CoNi (space group Pmma), at 20 GPa; PET-OMat-S (machine-learned potential); G_H: 142.9 GPa; modulus of elasticity (Hill average): 370.2 GPa; Poisson's ratio ν_H in the Hill approximation: 0.295; longitudinal wave velocity of the polycrystalline aggregate: 7.025 km s⁻¹; shear sound speed (polycrystalline): 3.787 km s⁻¹; elastic Debye temperature θ_D: 588.1 K; vs lab value: CoNi (fcc, Fm-3m) at ambient pressure: shear modulus = 69.6 GPa, Young's modulus = 183.4 GPa (tensile test)
Fe5Zn (space group Cmmm); PBEsol; magnetic moment per atom: 1.85 Bohr magnetons per atom
RhPtAl2 (space group P4/mmm); PBEsol; electronic density of states near the Fermi level (within about 0.2 eV): 0.268 states/eV per atom; Fermi velocity averaged over the Fermi surface: 8.154 10⁵ m/s; G_H: 88.77 GPa; modulus of elasticity (Hill average): 233.4 GPa; elastic tensor component C11: 310.5 GPa; elastic tensor component C12: 145.8 GPa
MoPd7Pt (space group Imm2); r2SCAN; average volume per atom: 15.0 Å³ per atom